Ge2Al2Se5 (P-3m1, No. 164), sheet, 1 ML by r²SCAN → IP 5.49 eV
reidite (ZrSiO4) (I41/a), (001) surface, 10.6 Å film by HSE06@PBE → IP 8.67 eV
BiSI (Pnma), (010) surface, 4.2 Å film by PW91 → IP 6.40 eV [measured: BiSI (Pnma): ionisation energy 6.1 eV (approximate, BiOI contamination on sample surface)]
TaVMoO8, sheet by r2SCAN+D3(BJ) (remark: doubtful) → IP 9.24 eV
ZnBi2O6 (001) surface (P4_2/mnm, No. 136), d_slab = 19.9 Å by GGA-PBE → IP 6.74 eV
InGaAsSb (11-20) surface (P3m1, No. 156), d_slab = 4.3 Å by GGA-PBEsol → IP 5.24 eV
BaNCSCl (010) surface (P2_1/m, No. 11), d_slab = 7.0 Å by HSE06@PBE → IP 6.13 eV
InAlN2 (11-20) surface (P3m1, No. 156), d_slab = 6.7 Å by GGA-PBE → IP 5.41 eV